Simulation summary

formula, space group, system, theory, remark, result
NbMo(100) slab, "Cmmm, No. 65", 8.1 Å thick film, DFT-PBE, -, density of states within about 0.2 eV of the Fermi energy 1.127 states/eV per atom
Cd, -, "(001)-oriented slab, ≈11 Å thick, Cd → Zn substitution at the outermost Cd sites", DFT-PBE, -, work function Φ 4.19 eV
ZnAlGaSe4, I-4, -, SevenNet-0 (machine-learned potential), -, Voigt–Reuss–Hill shear modulus 20.29 GPa; polycrystalline Young's modulus (Hill) 51.49 GPa; elastic constant C11 53.29 GPa; elastic constant C12 27.86 GPa; elastic constant C13 28.96 GPa; elastic constant C33 55.94 GPa
NiCo₂S₄, "I4₁/amd, No. 141", "lead atom occupying a cobalt lattice site (Pb_Co), site fraction 1/8", DFT (LDA), doubtful: it includes the strain energy of another functional's geometry, substitutional energy 3.10 eV
Al₂O₃(112̄0) slab, "R3m, No. 160", 4.5 Å thick film, HSE06@PBE, -, E_vac − E_VBM 7.75 eV
Sc2Ge2Se5, P-3m1, -, DFT (LDA), -, elastic constant C44 15.59 GPa
TaSnSe₄, "P2/m, No. 10", "2D slab, 2-layer slab", vdW-DF-C09, -, work function Φ 5.63 eV
Mn3Sn, P63/mmc, -, MACE-MPA-0 (machine-learned potential), -, atomic volume 13.9 Å³/atom
MnZn₄Se₅(112̄0) slab, "R3m, No. 160", 8.2 Å thick film, AM05, -, magnetic moment 0.50 Bohr magnetons per atom
HfZr5N8, R-3m, -, DFT-PBEsol, -, mh* (harmonic average over directions) 0.614 mₑ; ΔE_mix vs. Fd3̄m Hf₃N₄ and Fd3̄m Zr₃N₄ -2.952 meV atom⁻¹
ZrTa₄C₅, "Immm, No. 71", -, MACE-MPA-0 (machine-learned potential), without LO-TO splitting, maximum zone-center phonon frequency (no LO-TO splitting) 642 cm⁻¹
TaWMoN₃, "P3m1, No. 156", "chlorine atom occupying a nitrogen lattice site (Cl_N) (next to 3 Mo and 3 Ta), site fraction 1/12", DFT-PBEsol, doubtful: it includes the strain energy of another functional's geometry, substitutional energy 4.45 eV
B₄P₃N, "P4̄3m, No. 215", -, DFT-PBEsol, -, bulk elastic modulus 196 GPa
Si₂CO₂, -, "gallium atom occupying a silicon lattice site (Ga_Si) in a sheet, site fraction 1/8", DFT-PBE, doubtful, cell spin magnetic moment 0.218 μB; largest atomic spin magnetic moment 0.016 μB
Sn2GeSeTe2, P3m1, "(11-20) surface, 4.3 Å film", optB86b-vdW, -, EA 3.97 eV
AgAl(112̄0) slab, "R3̄m, No. 166", 8.8 Å thick film, optB88-vdW, -, work function Φ 4.57 eV